tetragonal Al₃Fe₂Ir (space group P4/mmm), (110)-oriented surface, film thickness 8.2 Å by HSE06 hybrid DFT → calculated band gap 0.00 eV
hexagonal AsMn₂Sb (space group P6̄m2), (112̄0)-oriented surface, film thickness 3.7 Å by HSE06 hybrid DFT → calculated band gap 0.00 eV
monoclinic CaIn₂STe₃ (space group C2) by HSE06 hybrid DFT → calculated band gap 1.89 eV
hexagonal CGaMnTi (space group P6₃mc), (101̄0)-oriented surface, film thickness 12.8 Å by r2SCAN meta-GGA → calculated band gap 0.00 eV
tetragonal AuLaPtSi₂ (space group P4/nmm), (100)-oriented surface, film thickness 6.5 Å by r2SCAN+SOC → calculated band gap 0.00 eV
monoclinic Al₃Pt₂Sr₂ (space group C2/m), (001)-oriented surface, film thickness 12.9 Å by HISS → calculated band gap 0.00 eV
monoclinic Mg₃SSe₂ (space group Cc), (010)-oriented surface, film thickness 18.6 Å by HSE06 hybrid DFT → calculated band gap 3.82 eV
cubic F₆MoNa (space group Fm3̄m), (001)-oriented surface, film thickness 12.6 Å by SOGGA → calculated band gap 0.00 eV
rhombohedral AcCuF₆ (space group R3̄m), (112̄0)-oriented surface, film thickness 10.7 Å by HSE06 hybrid DFT → calculated band gap 3.19 eV
orthorhombic Au₃Cu₂Pd₃ (space group Immm), (100)-oriented surface, film thickness 7.8 Å by HSE06 hybrid DFT → calculated band gap 0.00 eV
tetragonal NiPd₅Ti₂ (space group I4/mmm) by DFT (PBEsol) → calculated band gap 0.00 eV
monoclinic Nb₆Ta₂Ti (space group C2/m), (001)-oriented surface, film thickness 5.0 Å by HSE06 hybrid DFT → calculated band gap 0.00 eV
B₂Ba₂CdO₆, thin film exposing the (100) face, thickness ≈ 8 Å, Pb substituted for the outermost Ba by EV93 → calculated band gap 2.57 eV
trigonal AgScSe₂ (space group P3̄m1), (101̄0)-oriented surface, film thickness 13.4 Å by DFT-LDA → calculated band gap 0.80 eV
tetragonal BaBi₂Mg₂ (space group I4/mmm), (101)-oriented surface, film thickness 13.2 Å by HSE06 hybrid DFT → calculated band gap 1.04 eV
tetragonal Cu₈Ir (space group I4/mmm), (100)-oriented surface, film thickness 7.6 Å by rMS-RPBEl → calculated band gap 0.00 eV
VRh3 (space group P63/mmc), (0001) surface, 12.8 Å film by HSE06 hybrid DFT → calculated band gap 0.00 eV
trigonal Al₂C₂CrNb₃ (space group P3m1) by DFT (PBEsol) → calculated band gap 0.00 eV
monoclinic CrHf₇N₄Zn₄ (space group Cm) by r2SCAN meta-GGA → calculated band gap 0.00 eV
monoclinic K₂PbSSe (space group P2₁/m), (010)-oriented surface, film thickness 6.5 Å by HSE06 hybrid DFT → calculated band gap 2.77 eV
tetragonal Ga₂Nb₅W (space group P4̄m2) by r2SCAN meta-GGA → calculated band gap 0.00 eV
HfZrO (space group P3m1) by WC → calculated band gap 0.00 eV
monoclinic BaF₁₀Ga₂Sr (space group C2) by M06-SX → calculated band gap 8.88 eV
monoclinic AuC₃Co₃Pd₂Y₆ (space group C2/m) by DFT (PBEsol) → calculated band gap 0.00 eV
rhombohedral Bi₂SSe₂ (space group R3m), two-dimensional (2D) nanosheet, 3L by r2SCAN+rVV10 → calculated band gap 0.52 eV
trigonal Ir₂NiRu₃ (space group P3m1), (112̄0)-oriented surface, film thickness 6.7 Å by HSE06 hybrid DFT → calculated band gap 0.00 eV
Ni6SnTeSe (space group I4mm), (100) surface, 3.7 Å film by HSE06 hybrid DFT → calculated band gap 0.00 eV
orthorhombic MoPd₅ (space group Cmmm), (010)-oriented surface, film thickness 17.4 Å by r2SCAN+SOC → calculated band gap 0.00 eV
orthorhombic PdTa₃ (space group Cmmm), (100)-oriented surface, film thickness 10.3 Å by HSE06 hybrid DFT → calculated band gap 0.00 eV
CdHgS₂, thin film exposing the (100) face, thickness ≈ 10 Å, indexed as {110} in the underlying cubic cell, Te substituted for the outermost S by HSE06 hybrid DFT → calculated band gap 1.29 eV
monoclinic AgCaSr (space group C2/m), (001)-oriented surface, film thickness 21.7 Å by DFT (PBEsol) → calculated band gap 0.00 eV
triclinic Li₂Na₂O₄Sn (space group P1̄) by HSE06 hybrid DFT → calculated band gap 3.86 eV